Calculated properties

Calculations on one impact of a neutral 5 eV O atom on amorphous Si3N4 bearing fluorine and NH in a rearranged geometry (θ = 0°, impact point 0.1 Å from the uppermost Si atom, impact parameter 0.69 Å to an F at +0.6 Å and 0.10 Å to an Si at −0.8 Å relative to the top, T_s = 0 K, depth positive below the highest host atom, negative above) with r2SCAN molecular dynamics (remark: the total energy wasn't well conserved; one trajectory, not a mean; a learned potential made the glass) yield a substrate kinetic energy E_k at 1.2 fs of 0.00 eV, a substrate kinetic energy E_k at 9.3 fs of 0.00 eV, a substrate kinetic energy E_k at 17.4 fs of 0.07 eV, a substrate kinetic energy E_k at 29.9 fs of 1.10 eV, a substrate kinetic energy E_k at 44.9 fs of 1.62 eV and a substrate kinetic energy E_k at 56.9 fs of 2.19 eV. With r2SCAN molecular dynamics, we obtain for one impact of a neutral 50 eV Ar atom on α-cristobalite SiO2(101), 2.4 nm⁻² OSiMe3 + 2.4 nm⁻² OH (incident along the normal, on a line that passes 1.79 Å from H 0.4 Å above the top and 1.19 Å from H 0.1 Å below the top, slab at 0 K, depths below the host's highest atom, negative above it) (remark: one trajectory, not a mean) a substrate kinetic energy E_k at 0.8 fs of 0.00 eV, a substrate kinetic energy E_k at 5 fs of 0.00 eV, a substrate kinetic energy E_k at 9.2 fs of 0.01 eV, a substrate kinetic energy E_k at 13.4 fs of 0.15 eV, a substrate kinetic energy E_k at 17.7 fs of 0.93 eV and a substrate kinetic energy E_k at 22 fs of 2.01 eV. With r2SCAN molecular dynamics, we obtain for one impact of a neutral 25 eV Xe atom on Si(100)-(2×1):Cl with one Cl per dimer Si atom (straight down the normal, aimed 1.91 Å off the Si atom sitting 1.2 Å below the top and 0.14 Å off the Si atom sitting 2.5 Å below the top, slab at 0 K, depth measured downward from the host's highest atom, negative above) (remark: one trajectory, not a mean) a substrate kinetic energy E_k at 576.7 fs of 4.22 eV. With r2SCAN molecular dynamics, we obtain for one impact of a neutral 50 eV Ar atom on bare MgO(100) (incident along the normal, on a line that passes 1.09 Å from O at the top and 1.11 Å from Mg at the top, slab at 0 K, depths below the host's highest atom, negative above it) (remark: the total energy wasn't well conserved; one trajectory, not a mean) a substrate kinetic energy E_k at 274.3 fs of 12.55 eV and a substrate kinetic energy E_k at 358.3 fs of 12.98 eV. With r2SCAN molecular dynamics, we obtain for one impact of a neutral 15 eV Ar atom on clean Si0.5Ge0.5(100)-p(2×2) surface with buckled dimers (normal incidence, aimed at a point 0.1 Å from the middle of the widest gap between the top atoms, trajectory passing 0.51 Å from a Ge atom 2.9 Å below the top and 1.52 Å from a Ge atom 4.3 Å below the top, slab at 0 K, depth measured down from the host's highest atom, negative above it) (remark: one trajectory, not a mean) a substrate kinetic energy E_k at 1.3 fs of 0.00 eV, a substrate kinetic energy E_k at 8.9 fs of 0.00 eV, a substrate kinetic energy E_k at 16.6 fs of 0.00 eV, a substrate kinetic energy E_k at 24.4 fs of 0.01 eV, a substrate kinetic energy E_k at 32.7 fs of 0.11 eV and a substrate kinetic energy E_k at 45.8 fs of 1.71 eV. Calculations on one impact of a neutral 50 eV Ar atom on O/Mo(110) (2×1), θ = 0.5 ML, threefold-hollow adsorption (polar angle 75° from the surface normal, flight line 1.74 Å from O 1.1 Å over the top and 1.92 Å from O 1.1 Å over the top, slab temperature 0 K, depth = distance below the highest host atom, negative if above) with r2SCAN molecular dynamics (remark: one trajectory, not a mean) yield a substrate kinetic energy E_k at 26 fs of 0.01 eV, a substrate kinetic energy E_k at 30.2 fs of 0.01 eV, a substrate kinetic energy E_k at 55.9 fs of 0.75 eV, a substrate kinetic energy E_k at 75.1 fs of 3.92 eV, a substrate kinetic energy E_k at 97 fs of 5.38 eV and a substrate kinetic energy E_k at 125.5 fs of 4.89 eV. With r2SCAN molecular dynamics, we obtain for one impact of a neutral 5 eV O atom on uncovered TiN(100) substrate (normal incidence, aimed 0.1 Å from the highest Ti atom, along a line passing 0.10 Å from Ti 0.2 Å below the top and 0.10 Å from N 2.2 Å below the top, slab at 0 K, depths measured down from the host's highest atom, negative above it) (remark: the total energy wasn't well conserved; one trajectory, not a mean) a substrate kinetic energy E_k at 1.1 fs of 0.00 eV, a substrate kinetic energy E_k at 8.7 fs of 0.14 eV, a substrate kinetic energy E_k at 15.4 fs of 0.75 eV, a substrate kinetic energy E_k at 22.5 fs of 0.70 eV, a substrate kinetic energy E_k at 25.3 fs of 2.94 eV and a substrate kinetic energy E_k at 33.6 fs of 1.89 eV.